First-principles data

Formula  System  Theory  Remark  E_ads of the unreacted molecule (negative = bound) [eV]  E(product) − E(separated reactants) [eV]
clean Si(001)-2×1 with rebonded SB steps  reaction SiH4(g) → SiH3* + H* (dissociative adsorption) at the two atoms of the upper terrace's last dimer (bare Si and bare Si), 4.73 nm² cell  r2SCAN+rVV10  not checked against measurements; the steps were kept buckled, though a level form with spins is lower in some methods  -0.44  -2.14